DFT results

Calculations on the (11-20) Rb₄BeP₂ surface (R-3m, #166) (thickness t = 8.6 Å) with DFT-HSE06 yield an ionization energy of 2.75 eV. With DFT-PBEsol, we obtain for the (100) Sc₂Se surface (Pnma, #62) (thickness t = 7.2 Å) a surface energy of 1.02 J/m². Calculations on the neutral V_La defect (next to 1 As, 3 S and 2 Sn) in La₄SnAsS₂ (P2/m, #10) (supercell size: 32 atoms) with r2SCAN+SOC yield a density of states within about 0.4 eV of the Fermi level of 0.340 states/eV per atom. Calculations on a (110)-oriented film of MgNbCo₂ (~9 Å thick, outermost Co replaced by Ir) with DFT-r2SCAN yield a work function of 4.23 eV. Calculations on the Te_Sb defect in Ga₃PAsSb (P2₁, #4) (1 of 8 replaced) with EV93 yield a computed widest gap near the Fermi level of 0.688 eV and a computed gap between filled and empty levels of 0.000 eV. With DFT-PBEsol, we obtain for the Pt_Rh defect in RhCoNiAl₃ (P4mm, #99) (1 of 4 replaced) a substitution energy of 0.25 eV. With DFT-HSE06, we obtain for the (110) surface of WP2 (C2/m) (8.7 Å film) a density of states within about 0.2 eV of the Fermi level of 0.321 states/eV per atom. With DFT-r2SCAN, we obtain for PbCd3S4 (Cm) a volume of 26.1 Å³ per atom. Calculations on the Si_In defect (next to 4 As) in In₃Ga₅As₇Sb (P1, #1) (1 of 6 replaced) with DFT (LDA) yield a computed gap between filled and empty levels of 0.000 eV. With vdW-DF3-opt1, we obtain for the (100) surface of Nb5Au (Cmmm) (6.9 Å film) a computed band gap of 0.00 eV. With DFT-PBEsol, we obtain for TaNbCr₃Ni (P2/m, #10) a volume of 13.2 Å³ per atom. With AM05, we obtain for the neutral V_Ir defect in Fe₂IrCo₂NiGa₂ (P-4m2, #115) (32-site supercell, all Δμ = 0 relative to the elemental phases) (remark: doubtful: it includes the strain energy of another functional's geometry) a formation energy of 1.62 eV.